HfC (Fm-3m, cubic), solute Sn atoms, chemical-potential range limited by precipitation of the pure elements or by vacancies forming spontaneously, without other compounds as competing phases by optB86b-vdW on r²SCAN geometries (remark: the same calculation in r2SCAN missed its lab check) => equilibrium activation energy for diffusion by the C vacancy mechanism, relative to its most stable site (Hf-rich limit) 3.38 eV, activation energy for C-vacancy-mediated diffusion at equilibrium under C-rich conditions, referenced to the most stable site 7.46 eV